At the Boltzmann equation in r2SCAN level, CuGaGe2P4 (P-42m, tetragonal) (temperature: 300) shows a mean lattice thermal conductivity in r2SCAN at 300 K of 56.7 W/(m K).
According to Boltzmann equation in r2SCAN, MgAu2O4 (C2/c, monoclinic) (temperature: 300) has a mean lattice thermal conductivity in r2SCAN at 300 K of 6.14 W/(m K).
According to Boltzmann equation in r2SCAN, Ca2OF2 (P-3m1) (temperature: 300) has a mean lattice thermal conductivity in r2SCAN at 300 K of 5.82 W/(m K), a lattice thermal conductivity in its worst direction at 300 K by the Boltzmann equation in r2SCAN of 5.80 W/(m K), a ratio of the best direction's lattice thermal conductivity to the worst's at 300 K by the Boltzmann equation in r2SCAN of 1.01, a mean width of the phonons, as a share of their frequency, in r2SCAN at 300 K of 2.9 % and a share of the lattice thermal conductivity that is tunnelling between modes at 300 K by the Boltzmann equation in r2SCAN of 7 %.
At the Boltzmann equation in r2SCAN level, Ge2ON2 (Cmc21, orthorhombic) (temperature: 300) shows a mean lattice thermal conductivity in r2SCAN at 300 K of 41.29 W/(m K), a lattice thermal conductivity in its worst direction at 300 K by the Boltzmann equation in r2SCAN of 31.47 W/(m K), a ratio of the best direction's lattice thermal conductivity to the worst's at 300 K by the Boltzmann equation in r2SCAN of 1.54, a mean width of the phonons, as a share of their frequency, in r2SCAN at 300 K of 0.6 % and a share of the lattice thermal conductivity that is tunnelling between modes at 300 K by the Boltzmann equation in r2SCAN of 0.0 %.
According to Boltzmann equation in r2SCAN, alpha-disodium disulfide (P-62m, hexagonal) has a mean lattice thermal conductivity in r2SCAN at 300 K of 1.89 W/(m K).
At the Boltzmann equation in r2SCAN level, LiCaGaF6 (P-31c, trigonal) shows a mean lattice thermal conductivity in r2SCAN at 300 K of 3.97 W/(m K).
At the Boltzmann equation in r2SCAN level, AgAlTe2 (silver aluminium telluride) (I-42d, tetragonal) (temperature: 300) shows a mean lattice thermal conductivity in r2SCAN at 300 K of 1.61 W/(m K).
According to Boltzmann equation in r2SCAN, RbAsO2 (rubidium metaarsenite) (I-4, tetragonal) (temperature: 300) has a mean lattice thermal conductivity in r2SCAN at 300 K of 0.63 W/(m K).